## HfO$_2$ (Pca2$_1$), defect pair of Ta on the Hf site and La on the Hf site ($\mathrm{Ta_{Hf}}$–$\mathrm{La_{Hf}}$)
HSE06 results
remark: the host may rearrange around La_Hf–Ta_Hf(+2); the host may rearrange around La_Hf(+2)
complex binding energy (Fermi level at the host's own trapped hole's level, > 0 is attractive): -0.05 eV